First-principles data

compound, system, functional, remark, result
Ru(chd)(CO) adsorbed on Al/Ru-terminated RuAl(110), "chd: 1,3-cyclohexadiene", rev-vdW-DF2, this method missed its lab check, "reaction energy to form it from solid ruthenium and gaseous CH4, H2O and H2 6.31 eV"
reaction Ni(CH2CHCH2)(Cp)* → Ni(CH2CCH2)(Cp)* + H* on Si-terminated NiSi2(111) precovered with 7.8 Cl per nm², surface cell area 1.15 nm², optB88-vdW//rev-vdW-DF2, "the same calculation in rev-vdW-DF2 missed its lab check on clean surfaces' barriers; the surface itself rearranges; the layer rearranges into a higher form than its reference, and a lower one may exist", activation energy from the adsorbed reactant 3.09 eV; saddle-point energy with respect to the gaseous reactant 2.25 eV
amorphous InGaZnO4 with 6.9 OH per nm², "reaction O-ZnMe* + H2O → O-Zn(OH)* + CH4 (co-reactant's ligand exchange; following O-H* + ZnMe2 → O-ZnMe* + CH4; the grafted Zn is bonded to two O of the surface), 1.16 nm² cell", r2SCAN+rVV10, one patch of a glass that a learned potential made, "slab HOMO energy vs. vacuum after reaction (any gas-phase product removed) -5.30 eV; energy of the slab's lowest unoccupied state relative to the vacuum level after reaction and removal of any gas-phase product -3.47 eV; reaction-induced change in the cell's outward surface dipole, with any gaseous byproduct removed, relative to the surface before the step 0.53 e Å"
α-cristobalite SiO2(101) surface with 4.9 single silanol groups per nm², "band of the O-H stretch of hydrogen-bonded OH bonded to Si (the lower in wavenumber of 2 such; one mode per cell) at the reacting site before the step Ta-O-H* + HfCl4 → Ta-O-HfCl3* + HCl (earlier: TaCl5 binds at O-H and loses Cl as HCl, then H2O replaces the grafted group's Cl with OH, releasing HCl (four times)), cell area 1.6 nm²", rev-vdW-DF2, such values missed their lab check in r2SCAN+rVV10, ν̃_harm 2958 cm^-1